Task: estimate the r²SCAN+U result for ZnFeTi(PO₄)₃ (R3c, rhombohedral).
Answer: K/G 2.56, longitudinal wave speed cL 8.00 km/s, transverse speed of sound 4.05 km/s, average sound velocity 4.54 km/s, Debye temp. 590 K and κ_min 1.7 W/m-K

Task: estimate the r²SCAN+rVV10 result for LaPuH₂I₄ (P6̄m2, hexagonal).
Answer: magnetization M 0.6 μ_B/atom

Task: estimate the r2SCAN result for BaNi2Cu (R3m).
Answer: color coordinate L* 78, redness (a*) 1, b* 1 and chroma C* 1

Task: estimate the r²SCAN+U result for Rb₂KFeOF₅ (I4mm, tetragonal).
Answer: μ_0M_s 0.27 T

Task: estimate the r2SCAN result for HfZn₂Al (P4/mmm, tetragonal).
Answer: bare conduction-electron plasma energy Ep 5.24 eV, smallest principal Drude plasma energy ħω_p 4.89 eV, lowest plasmon energy ħω_pl 16.18 eV, solar-weighted absorptance of an optically thick sample 46 %, T_vis of a 10 nm film 24 % and width of the photon-energy range with hyperbolic dispersion 0.00 eV

Q: What does r2SCAN give for Ca₈MgCu₂ (C2/m, monoclinic)?
A: The Cu quadrupolar coupling constant CQ (absolute value) is 3.03 MHz and the frequency of the uppermost Cu NQR line is 1.71 MHz.

Q: What does r2SCAN give for HfRh2P2 (P-3m1)?
A: The average interband dielectric loss factor ε″ over the 800–2500 nm band is 26.

Q: What does r2SCAN give for NiRu2Pt8 (C2/m)?
A: The plasma frequency is 3.97 eV, the root-mean-square Fermi velocity is 2.77 ×10⁵ m/s, the ρλ is 9.78 ×10⁻¹⁶ Ω m², the min. plasma freq. is 3.66 eV, the ωp,max is 4.18 eV and the electrical resistivity times electron mean free path (ρ·λ) for transport along the best axis is 8.75 ×10⁻¹⁶ Ω m².

Q: What does r2SCAN give for MgHfPt (Pnma)?
A: The color coordinate L* is 70, the redness (a*) is 5, the b* is 0.00 and the chroma C* is 5.

Q: What does r2SCAN give for Rb₂AgPdF₆ (Fm3̄m, cubic)?
A: The formation energy from the elements is -2.1 eV atom⁻¹.

Q: What does r²SCAN+U give for CuMg₂WO₆ (P2₁/c, monoclinic)?
A: The formation energy from the elements is -2.2 eV atom⁻¹.

Q: What does r2SCAN give for RuIrPd (P3m1, trigonal)?
A: The mean atomic volume is 14 Å³ per atom.